Simulation summary

We ran transition-state theory on optB88-vdW//r²SCAN+rVV10 (no better than guessing on published processes) on the initial uptake of dicarbonyl(cyclopentadienyl)(ethyl)ruthenium with no inhibitor on pristine Ru(0001) compared to a-Al₂O₃ with a surface OH density of 7.2 per nm² (p_precursor = 10 Pa) (remark: r2SCAN+rVV10 missed its lab check on sticking probabilities; first steps on ideal surfaces, not a film's selectivity; one patch of a glass that a learned potential made; the slab has a lower form; this approach missed its lab check on selectivity; uptake on Al2O3 may be too high; uptake on Ru(0001) may be too high) and found that its log10 uptake rate on Ru(0001) minus log10 uptake rate on Al₂O₃ at 150 °C is 6.9, its log10 uptake rate on Ru(0001) minus log10 uptake rate on Al₂O₃ at 250 °C is 6.7 and its log10 uptake rate on Ru(0001) minus log10 uptake rate on Al₂O₃ at 350 °C is 6.5.